formula  case  theory  remark  2D density of N(film)···Mo(electrode) close contacts [per nm²]  minimum distance between N in the film and Mo in the electrode [Å]  average N(film)–Mo(electrode) bond length [Å]  2D density of Al(film)···Mo(electrode) close contacts [per nm²]  minimum distance between Al in the film and Mo in the electrode [Å]  average Al(film)–Mo(electrode) bond length [Å]
shorted MIM capacitor with a wurtzite Al0.67Sc0.33N(0001) dielectric and Mo(110) electrodes  8 cation planes thick, ordered alloy with zigzag chains of the rarer cation, bcc Mo strained to fit the film, abrupt single-domain model, with Pt in place of the metal of the electrode's first plane at its top interface, polarized toward the top interface, at the interface that the polarization points away from  r²SCAN+rVV10  not checked against measurements; an electrode reconstructed  19.3  2.07  2.33  14.5  2.66  2.95